compound, symmetry, case, functional, lowest frequency by PBEsol among the optical phonons at the zone's centre and the waves that double the cell [cm⁻¹]
CsLiThTe3 (cesium lithium thorium telluride), Cmcm, element: Cs, PBEsol, 17
CsYZnTe3, Cmcm, element: Cs, PBEsol, 11
KNd2CuS4 (potassium neodymium copper sulfide), Cmcm, -, PBEsol, 24